| crystal | case | theory | remark | Hf 4f7/2 binding energy shift relative to the substrate peak [eV] | initial-state contribution to the Hf 4f7/2 core-level shift relative to the substrate peak [eV] | final-state (screening) contribution to the Hf 4f7/2 binding energy shift from the substrate line [eV] |
|---|---|---|---|---|---|---|
| aminated monoclinic HfO2(001), with 3.8 bridging NH2 and 3.8 bridging OH per nm² | surface Hf atom (bonded to 5 O and N, and to F of the adsorbate; 1.3 Å below the adsorbate-free surface's top heavy atom) beside intact adsorbed SiF4, coverage 0.95 per nm² | r2SCAN ΔSCF on r2SCAN+rVV10 geometries | its lab check passed, but had no case like this; the surface is metastable, as it has a lower form; less sure for a transition metal in a compound | 0.20 | 0.01 | 0.19 |